Crystal, System, Functional, Remark, "log₁₀ of the net reaction rate per surface site (s⁻¹) at 250 °C, side reactions ignored", "log₁₀ of the net reaction rate per surface site (s⁻¹) at 400 °C, side reactions ignored", "log₁₀ of the net reaction rate per surface site (s⁻¹) at 550 °C, side reactions ignored"
amorphous HfO2 film surface with an areal OH density of 6.7/nm², "reaction O-[C4H12NSi]* + MoO2Cl2 → O-MoOCl2(O[C4H12NSi])* at a full inhibitor layer of bis(dimethylamino)dimethylsilane (bound by SiMe2(NMe2)2 + H* → SiC4H12N* + C2H7N; 1.7 per nm²), 10 Pa gas pressure, 1.19 nm² cell", transition-state theory on r²SCAN+rVV10, "not checked against measurements; an unconfirmed saddle; one patch of a glass that a learned potential made; the product can fall back, so it assumes a further step that takes 1 s; with estimated vibrations", -11.0, -7.3, -7.3